Calculated properties

At the r2SCANh level, Tl₂MoO₄ in C2, #5 shows a calculated least direct gap of 4.33 eV, a calculated band gap with spin-orbit coupling of 3.98 eV, a density of 6.90 g/cm³ and an energy above competing phases of -88 meV/atom.
At the r²SCAN level, KCoO₂ in P4/nmm, #129 shows a calculated least direct gap of 1.51 eV.